Relaxed structures from a DFT study of amorphous Ti54N36O10; melt-quenched

They can include metastable forms, forms that only their symmetry keeps from distorting, and reference structures, such as a clean host or a free molecule. Many lattices were held, and may come from another functional. Learned potentials proposed many of the starting structures, and made any amorphous part.

A cell of the glass (50 N, 14 O and 76 Ti atoms), relaxed in PBEsol with its volume free:
140
Lattice="11.6095 0 0 0 11.6095 0 0 0 11.6095" pbc="T T T"
Ti 7.511 3.504 0.041
Ti 10.192 5.26 0.026
Ti 5.943 5.917 0.002
N 9.664 2.883 0.235
Ti 3.051 0.867 0.271
N 6.151 7.948 0.294
N 4.679 11.487 0.346
Ti 4.335 3.743 0.414
N 0.673 5.281 0.363
Ti 1.428 3.325 0.569
N 4.158 5.821 0.836
Ti 8.717 10.553 0.854
Ti 10.808 1.107 1.014
Ti 4.09 7.84 1.004
Ti 6.338 0.743 1.078
Ti 1.572 9.685 1.262
O 3.006 2.544 1.4
N 6.167 4.405 1.352
N 2.013 7.739 1.397
Ti 2.352 5.825 1.466
Ti 9.819 7.606 1.821
O 2.431 11.382 1.81
Ti 7.796 5.562 1.866
O 6.419 10.427 1.939
Ti 4.241 10.456 1.91
N 9.843 5.467 1.981
Ti 6.953 8.354 2.146
Ti 9.453 3.406 2.237
Ti 0.103 4.836 2.342
O 8.915 9.563 2.568
Ti 6.461 3.005 2.689
Ti 4.928 5.363 2.747
O 10.96 0.443 2.897
N 8.249 7.05 3.124
Ti 10.841 10.104 3.121
Ti 8.839 0.878 3.175
Ti 1.133 7.601 3.167
N 1.06 9.594 3.217
Ti 2.529 3.458 3.302
N 4.555 3.405 3.41
N 1.699 5.539 3.363
O 10.776 7.813 3.648
N 8.164 2.725 3.678
N 2.134 1.526 3.838
N 4.148 10.634 3.843
Ti 2.212 11.079 3.844
Ti 4.304 1.377 3.922
Ti 0.009 1.998 3.876
N 10.803 3.967 3.92
Ti 6.183 10.88 3.91
Ti 9.763 5.929 4.007
Ti 4.57 8.196 3.988
N 6.476 8.738 4.065
Ti 6.937 6.491 4.484
Ti 8.476 9.655 4.532
N 4.797 6.139 4.553
N 7.951 11.589 4.769
Ti 0.768 4.896 5
Ti 7.059 1.83 5.123
Ti 9.349 3.461 5.12
N 10.359 10.326 5.088
Ti 4.455 4.195 5.271
N 8.324 5.195 5.284
N 5.494 0.634 5.433
N 2.45 3.77 5.491
Ti 10.604 8.307 5.546
Ti 2.029 1.629 5.803
Ti 4.137 10.841 5.808
N 11.525 1.378 5.879
N 10.89 6.071 5.903
Ti 9.522 0.419 5.989
N 8.657 8.261 6.006
O 4.368 8.734 5.963
Ti 6.53 8.68 6.007
N 2.159 10.968 5.967
N 5.89 3.175 6.136
O 8.621 2.283 6.437
Ti 4.367 6.709 6.429
Ti 0.242 10.778 6.368
Ti 2.338 8.772 6.461
Ti 7.105 4.495 6.723
Ti 6.813 11.21 6.688
Ti 9.083 6.395 6.801
N 2.429 6.63 6.828
N 0.375 8.782 6.814
Ti 4.904 1.758 7.095
Ti 0.56 6.809 7.303
Ti 2.385 4.479 7.355
Ti 10.978 4.529 7.73
N 8.566 11.245 7.709
Ti 0.075 1.635 7.863
Ti 8.698 8.998 7.921
N 6.755 9.335 7.88
Ti 4.738 9.291 7.982
Ti 2.421 11.336 8.042
Ti 8.144 1.759 8.23
Ti 6.717 7.006 8.154
N 6.233 0.941 8.34
N 3.987 3.272 8.309
N 4.752 7.124 8.375
N 2.702 9.307 8.424
N 0.43 11.261 8.407
N 0.908 3.407 8.623
Ti 4.855 5.02 8.759
N 8.539 7.025 8.823
Ti 2.833 7.287 8.858
Ti 0.682 9.186 8.88
Ti 10.061 11.174 8.964
N 10.039 1.639 9.092
N 10.271 9.137 9.159
Ti 8.402 4.906 9.286
Ti 6.94 10.88 9.277
Ti 2.604 2.445 9.416
Ti 10.412 7.042 9.405
N 0.871 7.101 9.405
Ti 5.711 2.443 9.638
N 10.474 4.849 9.648
N 7.696 2.871 9.783
N 5.181 9.936 9.831
Ti 1.075 5.064 9.913
O 2.692 0.297 9.959
Ti 5.239 7.926 10.117
Ti 11.014 2.88 10.224
Ti 3.222 9.888 10.39
Ti 0.672 11.562 10.441
O 5.55 4.304 10.453
O 3.37 7.899 10.725
Ti 8.776 1.288 10.807
O 4.169 2.114 10.761
O 2.651 4.047 10.755
N 1.009 9.575 10.937
Ti 8.041 7.521 10.951
Ti 10.573 9.367 11.116
N 10.189 11.376 11.115
N 7.389 11.465 11.222
O 8.019 5.472 11.301
N 0.772 1.683 11.414
N 10.195 7.341 11.402
Ti 0.708 7.389 11.471
Ti 6.052 9.965 11.601

A cell of the glass (50 N, 14 O and 76 Ti atoms), relaxed in PBEsol with its volume free:
140
Lattice="11.6303 0 0 0 11.6303 0 0 0 11.6303" pbc="T T T"
N 7.13 9.391 0.38
Ti 7.044 7.341 0.519
Ti 10.329 8.301 0.484
O 8.243 1.032 0.575
O 7.34 5.237 0.588
Ti 8.85 10.717 0.571
N 2.202 11.345 0.866
Ti 9.287 5.522 1.132
N 9.967 3.655 1.243
O 1.276 4.672 1.235
Ti 10.131 1.668 1.257
Ti 0.165 10.66 1.319
N 0.805 8.762 1.415
Ti 1.045 6.738 1.504
Ti 2.802 9.308 1.493
Ti 3.241 4.846 1.643
Ti 4.565 11.589 1.626
O 10.689 6.753 1.732
N 9.917 9.701 1.728
N 0.431 1.716 1.843
N 2.998 6.819 1.792
Ti 5.408 2.77 1.852
O 7.254 2.9 2.343
Ti 6.612 9.514 2.254
Ti 2.067 0.795 2.517
Ti 0.529 3.536 2.508
N 6.466 7.402 2.457
Ti 6.667 5.286 2.607
N 3.98 1.575 2.653
O 9.376 0.583 2.778
Ti 7.311 0.751 2.768
Ti 8.978 3.536 3.011
N 4.714 4.478 3.018
N 8.75 5.517 3.094
Ti 4.362 7.008 3.194
N 5.753 10.992 3.216
Ti 9.368 10.382 3.441
N 0.463 11.084 3.353
O 2.975 8.74 3.474
Ti 0.792 9.031 3.498
Ti 10.551 6.72 3.687
Ti 11.154 1.215 3.754
Ti 3.325 3.08 3.761
N 0.88 7.008 4.149
N 10.576 8.847 4.208
Ti 4.587 9.64 4.163
Ti 4.834 0.773 4.425
O 6.901 4.281 4.381
Ti 6.741 7.807 4.409
Ti 1.854 5.275 4.527
N 9.553 2.565 4.574
N 6.8 1.099 4.67
Ti 8.163 5.72 5.034
Ti 5.073 4.873 5.1
N 3.572 6.335 5.112
Ti 2.064 0.059 5.277
Ti 2.368 7.98 5.268
Ti 7.039 10.702 5.294
O 1.445 9.813 5.371
Ti 11.245 10.554 5.417
Ti 7.204 2.767 5.582
N 3.116 3.827 5.589
Ti 10.425 4.126 5.599
N 10.038 6.264 5.583
Ti 9.357 8.306 5.588
N 0.237 0.857 5.701
N 5.876 9.113 5.819
Ti 9.822 1.378 6.033
Ti 1.146 2.71 5.953
N 6.425 6.438 5.966
N 3.816 0.729 6.145
N 0.787 4.687 6.187
Ti 0.228 6.547 6.237
Ti 4.721 7.44 6.386
N 8.481 4.5 6.662
Ti 4.565 10.474 6.682
Ti 4.184 2.65 6.779
N 8.189 1.829 6.927
N 5.872 3.52 6.889
Ti 2.709 5.312 6.953
O 1.31 7.992 6.997
N 10.828 2.765 7.134
Ti 7.295 8.069 7.165
O 6.173 11.387 7.398
Ti 6.767 5.199 7.5
Ti 1.752 9.862 7.462
Ti 9.565 10.227 7.547
Ti 9.493 6.096 7.631
N 9.44 8.239 7.588
Ti 2.901 0.658 7.949
Ti 0.018 0.971 7.873
Ti 7.755 0.497 8.143
Ti 9.071 3.235 8.089
N 4.023 6.825 8.115
Ti 0.159 4.34 8.183
N 11.461 6.314 8.24
Ti 11.424 8.27 8.29
N 3.444 10.485 8.471
N 7.769 6.637 8.61
N 9.852 0.176 8.744
N 4.179 2.008 8.788
N 2.114 4.614 8.837
Ti 2.033 2.618 9.146
Ti 3.701 8.593 9.094
Ti 6.02 2.988 9.18
Ti 5.211 11.244 9.196
N 9.874 4.668 9.284
Ti 3.928 5.291 9.314
N 1.09 9.469 9.293
N 1.227 0.623 9.445
N 5.573 9.196 9.389
N 7.852 2.377 9.543
N 5.996 4.989 9.488
Ti 5.976 7.149 9.457
Ti 8.987 7.964 9.566
Ti 11.134 10.679 9.962
O 7.305 11.558 9.999
Ti 7.312 9.653 10.093
Ti 8.06 5.341 10.16
Ti 11.044 6.208 10.189
Ti 9.29 1.217 10.349
Ti 2.549 10.814 10.45
O 9.374 9.579 10.707
Ti 3.969 1.789 10.76
Ti 10.427 3.662 10.888
Ti 1.685 4.629 10.881
Ti 1.14 8.501 10.99
N 1.299 6.584 11.054
N 3.147 8.923 11.105
O 2.263 2.64 11.153
N 9.163 6.848 11.225
N 4.666 11.524 11.16
N 3.63 4.964 11.316
Ti 0.908 1.175 11.407
N 5.62 2.767 11.378
Ti 5.586 4.755 11.428
Ti 5.066 9.505 11.434
Ti 6.476 1.01 11.453
Ti 3.423 6.955 11.494
N 10.666 0.159 11.606

A cell of the glass (50 N, 14 O and 76 Ti atoms), relaxed in PBEsol with its volume free:
140
Lattice="11.586 0 0 0 11.586 0 0 0 11.586" pbc="T T T"
Ti 0.779 3.249 0.028
N 11.518 1.291 0.093
Ti 1.383 8.559 0.214
Ti 8.811 3.774 0.328
N 4.9 0.881 0.505
Ti 6.293 8.774 0.462
O 10.861 9.05 0.527
N 1.787 10.543 0.565
N 1.539 5.118 0.778
Ti 3.991 10.596 0.801
O 7.766 2.006 0.854
Ti 11.194 5.646 0.865
Ti 3.381 4.331 1.042
Ti 8.953 9.777 0.975
O 10.698 3.794 1.22
Ti 1.428 0.81 1.271
N 7.607 4.989 1.259
Ti 9.502 0.871 1.359
N 2.481 2.547 1.406
N 3.018 8.418 1.357
Ti 5.697 5.791 1.475
Ti 6.59 0.258 1.6
N 5.241 3.697 1.646
Ti 8.24 7.138 1.89
Ti 2.049 6.626 2.022
N 5.534 10.022 1.995
Ti 4.354 1.891 2.16
N 8.247 11.126 2.342
N 6.344 7.558 2.368
Ti 10.921 8.377 2.393
Ti 7.033 3.257 2.46
O 0.12 6.601 2.479
Ti 1.897 9.898 2.529
N 3.882 5.869 2.597
Ti 4.437 8.237 2.673
N 9.016 8.668 2.883
N 1.633 0.204 3.117
Ti 10.811 3.236 3.105
O 8.96 2.784 3.193
Ti 7.061 9.347 3.234
Ti 2.171 2.314 3.49
O 8.474 6.155 3.545
Ti 4.717 11.018 3.567
Ti 4.761 4.304 3.788
Ti 9.37 10.378 3.842
Ti 11.491 0.515 3.897
O 3.34 9.7 3.856
N 3.789 1.201 4.115
Ti 6.621 6.615 4.187
N 0.363 2.335 4.41
N 6.777 3.375 4.448
Ti 8.673 4.437 4.418
N 10.746 4.677 4.385
Ti 0.082 6.429 4.383
Ti 3.002 6.221 4.52
O 9.594 0.555 4.675
Ti 5.622 1.677 4.774
N 2.991 4.051 4.781
N 1.575 7.66 4.844
Ti 9.098 7.543 4.96
Ti 2.426 11.394 4.966
N 6.973 8.307 5.114
Ti 8.233 1.771 5.247
Ti 1.036 4.094 5.246
Ti 0.283 9.261 5.245
N 5.221 5.734 5.327
Ti 3.093 8.798 5.553
N 9.799 9.384 5.585
N 0.454 11.228 5.607
Ti 5.954 10.524 5.852
Ti 3.35 2.356 5.953
N 8.118 5.859 6.003
N 8.957 3.21 6.123
Ti 6.654 4.398 6.125
N 6.655 0.947 6.326
O 10.661 6.84 6.255
Ti 0.707 1.63 6.367
Ti 10.178 4.858 6.415
Ti 10.096 11.277 6.427
Ti 5.584 7.484 6.557
Ti 3.795 5.084 6.687
Ti 7.93 9.204 6.653
N 2.447 0.698 6.842
N 0.064 3.494 6.86
Ti 1.098 6.752 6.852
N 4.581 9.157 6.952
N 0.852 8.738 7.281
Ti 10.346 8.619 7.396
Ti 3.801 10.945 7.411
Ti 1.067 10.762 7.622
Ti 5.521 1.983 7.67
N 3.423 3.404 7.673
N 11.209 0.825 7.828
Ti 7.594 0.102 7.903
Ti 8.408 6.484 7.938
Ti 10.14 2.6 7.955
O 6.286 3.724 7.952
N 9.108 10.268 8
N 4.461 6.287 8.093
N 6.994 8.058 8.086
Ti 3.293 7.998 8.237
N 9.318 4.573 8.262
Ti 1.374 3.957 8.358
Ti 3.027 1.614 8.591
N 0.725 5.867 8.699
Ti 5.543 9.484 8.868
N 8.683 1.589 9.027
N 9.923 7.578 9.045
Ti 7.811 3.568 9.111
Ti 0.499 7.859 9.189
Ti 10.087 11.476 9.185
O 7.313 5.609 9.316
Ti 5.833 6.852 9.262
Ti 4.044 4.017 9.493
Ti 10.681 5.039 9.52
Ti 8.189 9.111 9.465
N 11.292 3.201 9.597
N 0.471 10.751 9.602
N 6.925 10.827 9.64
Ti 0.665 1.41 9.693
N 4.754 2.135 9.715
N 2.184 3.018 10.041
N 2.338 8.145 10.011
Ti 2.518 10.414 10.076
Ti 5.255 0.188 10.177
Ti 1.858 5.895 10.526
Ti 7.934 0.798 10.639
N 4.635 9.778 10.716
O 3.687 5.429 10.848
O 9.664 5.544 11.115
Ti 7.61 6.085 11.138
O 0.267 7.011 11.094
Ti 9.952 7.587 11.053
Ti 3.981 7.828 11.144
Ti 3.282 1.806 11.212
N 9.459 11.293 11.19
N 5.744 6.862 11.282
Ti 11.426 10.857 11.424
Ti 5.882 2.618 11.473
N 8.131 8.186 11.499
